DFT results

Formula	Space group	System	Theory	Result
Sr₂ZnCdO₂Se₂	Cm, #8	-	PBEsol	mean electron effective mass 0.21 electron masses
Ca₃GeS₄	Pmm2, #25	-	PET-OMat-S (machine-learned potential)	shear modulus (Hill average) 34.56 GPa; Young's modulus (Hill average) 85.24 GPa; Poisson's ratio (Hill average) 0.233; longitudinal speed of sound in a polycrystal 5.848 km/s; transverse speed of sound in a polycrystal 3.449 km/s; elastic Debye temperature 400.4 K
NbZnPt₂	P4/mmm, #123	-	MS-B86bl	density of states within about 0.2 eV of the Fermi level 0.695 states/eV per atom; mean Fermi velocity 3.573 10⁵ m/s
Nb₂AlSb₃	P-4m2, #115	-	rSCAN	density of states within about 0.2 eV of the Fermi level 0.213 states/eV per atom
TaTi₂Mo₉	Immm, #71	-	PBEsol	longitudinal speed of sound in a polycrystal 5.972 km/s; transverse speed of sound in a polycrystal 2.957 km/s; elastic Debye temperature 397.0 K
tau-MnAl	P4/mmm	-1% uniaxial strain along [100]	r2SCAN	lowest optical phonon at the zone centre (negative if imaginary) 276.9 cm⁻¹
GaAlB₂As₂P₂	Pm, #6	-	PBEsol	longitudinal speed of sound in a polycrystal 6.827 km/s; transverse speed of sound in a polycrystal 4.074 km/s; elastic Debye temperature 523.9 K
WMoC₂	Pmm2, #25	-	HSE06	lowest optical phonon at the zone centre (negative if imaginary) 204.2 cm⁻¹
Zr₂Ru	P-3m1, #164	-	PET-MAD-S 1.6 (machine-learned potential)	formation energy -0.35 eV per atom
GeSi7	Cmm2	-	PBEsol	bulk modulus 83 GPa
Mg₃CdSSeTe₂	Cm, #8	at a pressure of 3 GPa	HSEsol	calculated band gap 2.39 eV
TeSe₂	C2, #5	-	HSE06+D3(BJ)	calculated smallest direct gap 1.291 eV